Calculated properties

[RPBE//rev-vdW-DF2] reaction Ru(chd)* → Ru* + chd* on Ru/Si-terminated CsCl-type RuSi(110), chd: 1,3-cyclohexadiene (remark: this method puts whole depositions too far uphill): reaction energy (each species adsorbed separately) = 1.47 eV
[DFT-PBEsol] wurtzite-structure Al0.75Sc0.25N with 6.25% cation-site occupancy by hafnium and 2.08% charge-compensating metal-site vacancies, (0001) film, -1% biaxial strain, one Al32Sc12Hf3N48 SQS (remark: not checked against measurements): longitudinal sound speed along c at open circuit = 8.09 km/s
[DD-PBE0 on HSE06 geometries] GaN (gallium mononitride), Si_N, charge 0, spin 1/2, about C1 symmetry, nucleus: Ga with 3 N at 1.95 Å and 1 Si at 2.22 Å, 2.22 Å from the atom with the most spin (remark: the isotropic part lacks core polarization): isotropic ⁶⁹Ga hyperfine coupling a = -58.3 MHz, axial ⁶⁹Ga hyperfine coupling b (A∥ = a + 2b) = -1.97 MHz
[DFT-r2SCAN] Mg/Ge co-substituted wurtzite AlN with cation-site fractions of 8.33% Mg and 8.33% Ge, relaxed lattice parameters and positions (zero stress), one Al40Mg4Ge4N48 SQS, no configurational averaging (remark: the same calculation in r2SCAN+rVV10 missed its lab check): electromechanical coupling kt² = 6.2 %
[RPBE//rev-vdW-DF2] elementary step CH3C(O)CHC(CH2)O* → CH3CCHC(CH2)O* + O* on CoSi(100) (Co/Si termination, Si precoverage 15.4 nm⁻²), supercell area of 1.17 nm² (remark: the surface itself rearranges; an adsorbed state may be short-lived; the layer rearranges into a higher form than its reference, and a lower one may exist): activation barrier from the adsorbed reactant = 0.75 eV
[r2SCAN + Boltzmann transport with a constant relaxation time] scandium ruthenium silicide ScRuSi in P-62m, after r2SCAN structural relaxation (remark: this method missed its lab check on Hall coefficients for a constant mean free path; the mean Hall coefficient's sign depends on the scattering that is assumed; so anisotropic that a polycrystal's value can lie far from the mean): ordinary weak-field Hall coefficient at 295 K (negative if electron-like) (field along a) = 8.37 ×10⁻¹⁰ m³/C, ordinary weak-field Hall coefficient at 295 K (negative if electron-like) (field along c) = 16.6 ×10⁻¹⁰ m³/C, ordinary weak-field Hall coefficient at 295 K (negative if electron-like) (averaged over directions) = 11.1 ×10⁻¹⁰ m³/C
[DFT-r2SCAN] the Σ7 (321)[-111] symmetric tilt grain boundary in rock-salt ZrN: radius of the largest interstitial hole, to the nearest nucleus = 2.13 Å
[r2SCAN+rVV10] chlorinated monoclinic HfO2(-111), with 2.3 terminal Cl and 6.9 bridging Cl per nm², reaction Cl* + MoOCl4 → MoOCl5* (bound by one of its O in the place of that Cl), 1.31 nm² cell (remark: this method missed its lab check on barriers; includes the strain of a crowded layer): activation barrier (from the adsorbed state) = 0.90 eV, transition-state energy (relative to the separated reactants) = 0.28 eV
[r2SCAN+rVV10//rev-vdW-DF2] MoI adsorbed on Mo(111) (remark: the same calculation in rev-vdW-DF2 missed its lab check): formation energy (against Mo(s), HI(g) and H2(g)) = -2.58 eV
[DFT (LDA)] tetragonal P42/nmc Hf0.5Zr0.5O2 with Mg substituting 3.12% of the cation sites and charge-compensating vacancies on 1.56% of the O sites, epitaxially strained to the (001) plane of the polar phase at -3% biaxial strain, in its own lowest-energy orientation, single Zr16Hf15MgO63 SQS (remark: the same calculation in r2SCAN+rVV10 missed its lab check): energy relative to the polar Pca21 film = -12.5 meV per formula unit
[r2SCAN+rVV10] a-WO3 with 4.1 OH/nm² (W native oxide model), reaction O-H* + SiMe2(NMe2)2 → O-SiMe2(NMe2)* + HNMe2 (with further changes of bonds; SiMe2(NMe2)2 = bis(dimethylamino)dimethylsilane), surface cell area 1.46 nm² (remark: this method missed its lab check on barriers; a lower path may exist; one patch of a glass that a learned potential made; other bonds change too; the saddle may be that of another motion): transition-state energy (relative to the separated reactants) = -1.32 eV, largest barrier from a minimum on the path itself = 0.36 eV
[r2SCAN+rVV10//rev-vdW-DF2] ZrCl4 (zirconium chloride) in P2/c (remark: has imaginary modes; on a k-mesh that can miss the band edges): theoretical band gap = 3.95 eV